First-principles data

According to MACE-MPA-0 (machine-learned potential), the (001) VCr2Pt8 surface (Immm, #71) (17.3 Å film) has a surface energy of 1.83 J/m2.

At the MS-B86bl level, a neutral Ti-on-Mo antisite defect (site 2 of 2) in Ti2SiMoC4 (P3m1, #156) (48-atom cell) shows a density of states within about 0.4 eV of the Fermi level of 0.361 states/eV per atom.

At the r²SCAN+D3(BJ) level, the (100) CuGaAl surface (P4/nmm, #129) (22.4 Å film) shows a calculated band gap of 0.00 eV.

At the DFT-PBEsol level, the (0001) Pd3AuBi6Sb2 surface (R-3, #148) (7.9 Å film) (remark: doubtful: the cells may differ in a second way, such as a distortion that only some of them made, so their differences needn't come from the stated change) shows a surface energy of 0.43 J/m2.

At the rVV10 level, a sheet of ZrTeHI (R3m) (1 layer) shows a mean electron effective mass of 1.44 m_e.

At the DFT-r2SCAN level, Cu2HgSiS2Se2 (C2, #5) shows a lattice constant a of 11.90 Å, a lattice constant b of 5.605 Å and a lattice constant c of 5.614 Å.

According to DFT-PBEsol, Mn4Al3 (I4/mmm, #139) has a volume of 11.7 Å³/atom.

According to rev-vdW-DF2, the (111) surface of Ba2MgH6 (Fm-3m) (9.2 Å film) has an electron affinity of 1.55 eV.

At the DFT-PBEsol level, the (010) Au3Ag2CuIn2 surface (Cm, #8) (4.5 Å film) shows a calculated band gap of 0.00 eV.

According to DFT-r2SCAN, Co substituting for Fe (4-fold site) in Fe3B2 (P4/mbm) (1 in 24) has a substitution energy of 0.04 eV.

At the DFT-PBEsol level, TaNbPt4Al10 (Cmmm) shows a formation energy of -0.61 eV/atom.

At the HSE12s level, the (010) In3GaNAs3 surface (Cm, #8) (10.1 Å film) (remark: doubtful: it includes the strain energy of another functional's geometry) shows a surface energy of 0.41 J/m2.

At the DFT-r2SCAN level, an Al-for-Zn substitution (site 5 of 7) in ordered Cd0.125Zn0.875Te (P3m1, #156) (1 in 21) shows a substitution energy of 1.46 eV.

At the mTASK level, neutral interstitial O in CrMn2C (Cmcm, #63) (24-atom cell) shows a density of states within about 0.4 eV of the Fermi level of 0.813 states/eV per atom.

At the DFT-r2SCAN level, a thin (110)-oriented layer of CaMgYZn (about 10 Å thick, with Sc for the outermost Ca) shows a work function of 3.33 eV.

At the DFT-r2SCAN level, the (100) PtNi2Ga surface (I-4m2, #119) (3.7 Å film) shows a surface energy of 2.03 J/m2.